First-principles data

LDA on r2SCAN+rVV10 geometries predicts that a free-standing (001) slab of polar orthorhombic (Pca21) HfO2 with 6 cation layers (polar axis c, with 2 × (O added as a peroxide) on each face per 26 Å² cell, faces named by its polarization as cut) (remark: not checked against measurements; the film left that phase as it relaxed, and what it became depends on the search; rough, as the bare film leaves this phase) has a peroxide formation energy per added O, referenced to the clean slab and O2 (negative = exothermic) of -0.078 eV.